Q: What does DD-PBE0 on HSE06 geometries give for the germanium-gold pair (Ge<sub>Si</sub>–Au<sub>Si</sub>) in Si-I (charge +1, spin 1, about Cs symmetry, nucleus: Si with 3 Si at 2.34 to 2.37 Å and 1 Au at 2.43 Å, 2.43 Å from the atom with the most spin, mean of 2 alike) (remark: the ground state is unsure)?
A: The ∫(ρ↑ − ρ↓) dV over the atom's Voronoi cell is 0.222 electrons.

Q: What does PBEsol on HSE06 geometries give for silver at the zirconium position in monoclinic ZrO<sub>2</sub> (P2<sub>1</sub>/c) (charge -2, spin 1/2, about C1 symmetry, nucleus: O with 2 Zr at 1.97 to 2.09 Å and 1 Ag at 2.08 Å, 2.08 Å from the atom with the most spin)?
A: The a<sub>iso</sub>(¹⁷O) is -45.9 MHz, the axial component of the ¹⁷O hyperfine tensor, (A∥ − A<sub>iso</sub>)/2 is -16.9 MHz, the C<sub>Q</sub>(¹⁷O) is -3.23 MHz and the ∫(ρ↑ − ρ↓) dV over the atom's Voronoi cell is 0.108 electrons.

Q: What does r²SCAN molecular dynamics give for the recoil ejection of H from the surface of initially clean asymmetric-dimer Ge(100)-p(2×2) with HF added to a coverage of 3.1 × 10¹⁴ cm⁻² (H atom 0.12 Å below the topmost atom, with 1 H-Ge bond to the surface, 3.308 eV recoil along the outward surface normal, 1.28 nm² cell, 0 K, single trajectory)?
A: The attractive force drawing H back to the surface after 2.27 fs is 2.78 eV/Å, the attractive force drawing H back to the surface after 5.34 fs is 1.68 eV/Å, the attractive force drawing H back to the surface after 9.99 fs is 0.67 eV/Å and the attractive force drawing H back to the surface after 16.6 fs is 0.24 eV/Å.

Q: What does r²SCAN-D4//ωB97X-D3(BJ) give for the gas-phase oxidative addition Ru(CH2CHCH2)2 + CH3OH → RuH(CH2CHCH2)2(CH3O) (remark: the same calculation in ωB97M-V missed its lab check on activation energies)?
A: The enthalpy barrier at 298 K with respect to the free reactants on the singlet potential energy surface is -0.5 kJ mol⁻¹.

Q: What does r²SCAN+rVV10 give for t-phase HfO<sub>2</sub> (P42/nmc) with 6.25% Tm (cation-site basis) and 1.56% compensating O vacancies (O-site basis) (0 GPa, Hf<sub>30</sub>Tm<sub>2</sub>O<sub>63</sub> quasirandom supercell, single configuration) (remark: this method missed its lab check; linear only in small fields; functionals disagree widely)?
A: The ⟨ε^S⟩, static relative permittivity is 57.1, the lowest principal clamped static permittivity ε^S is 19.6, the intermediate principal value of the clamped static dielectric tensor is 73.3 and the maximum principal value of the clamped static dielectric tensor (constant strain) is 78.3.

Q: What does rev-vdW-DF2 give for Al(C<sub>2</sub>H<sub>5</sub>)<sub>3</sub> adsorbed on the CH<sub>3</sub>-precovered Al-terminated Al<sub>3</sub>Ti(110) surface (7.1 CH<sub>3</sub>/nm²) (periodic surface cell of 1.4 square nanometres) (remark: it may split as it lands; the layer has a lower arrangement that the search missed; the search may have missed a lower arrangement of the layer; the layer is metastable)?
A: The Δφ on adsorption is 0.17 eV and the upper end of the adsorbate's harmonic vibrational spectrum is 2985 1/cm.

Q: What does RPA@PBEsol//r²SCAN+rVV10 give for the reaction H(surface) + HBr(g) → Br(surface) + H2(g) on Br-substituted H/4H-SiC(0001) (one H atop each outermost Si, 3.1 H per nm² replaced) (in-plane supercell area: 0.98 nm2) (remark: r2SCAN+rVV10 missed its lab check on metals; on the hexagonally stacked one of this polytype's two terraces)?
A: The average ΔE of reaction over the coverage range from zero to the present coverage is -0.92 eV.

Task: estimate the r²SCAN+rVV10 result for the reaction O-Zr(NMe2)3* + H2O → O-Zr(NMe2)2(OH)* + HNMe2 (co-reactant's ligand exchange; following O-H* + Zr(NMe2)4 → O-Zr(NMe2)3* + HNMe2; the grafted Zr is bonded to one O and two OH of the surface) on hydroxylated hexagonal La2O3(0001), with 10.0 OH per nm² (1.20 nm² cell) (remark: this method missed its lab check on barriers; a higher saddle may lie on the way; the saddle covers only a later part of the step).
Answer: activation energy from the start of the reaction path 0.46 eV, relative energy of the transition state (zero = separated reactants) -0.87 eV and energetic span of the reaction path, desorption included (largest rise from any state to a later one) 0.67 eV

Q: What does rev-vdW-DF2//r²SCAN+rVV10 give for the etch step (*CH2)2(*O)SiF + H(g) → (*CH2)(*O)SiHF + *CH2• (H• breaking the Si-C back bond, from the Si side; CH2 in place of two of the site's O neighbours) on hydroxylated low-cristobalite SiO<sub>2</sub>(101) with 4.9 non-geminal silanols per nm² (in-plane supercell area: 1.63 nm2) (remark: not checked against measurements)?
A: The E<sub>ads</sub> before reaction (negative = bound) is -0.10 eV.

Q: What does G0W0@ωB97X-D3(BJ)//ωB97X-D3(BJ) give for gaseous BMe2(NH2) (name: aminodimethylborane) (remark: not checked against measurements)?
A: The electron binding energy of occupied level 9, numbered downward from the highest with degenerate levels taken together is 22.0 eV, the electron binding energy of occupied level 10, numbered downward from the highest with degenerate levels taken together is 22.7 eV and the electron binding energy of occupied level 11, numbered downward from the highest with degenerate levels taken together is 27.3 eV.

Task: estimate the hybrid DFT (HSE06) result for hydrogen at an interstitial site in antiferroelectric PbZrO<sub>3</sub> (remark: a lower state may be missing; the carriers may be the host's own; the host's gap is unsure).
Answer: charge-state transition level (−1/+1) referenced to the VBM 3.05 eV and charge-state transition level (−1/+1) under the CBM 0.88 eV

Task: estimate the r²SCAN on r²SCAN+rVV10 geometries result for an F atom (bonded to C, and to Ti of the surface; one of 2 alike) of intact adsorbed CH2F2 on clean TiN(100) (areal coverage of 0.86 per square nanometer).
Answer: Bader charge on F in the ground state -0.68 e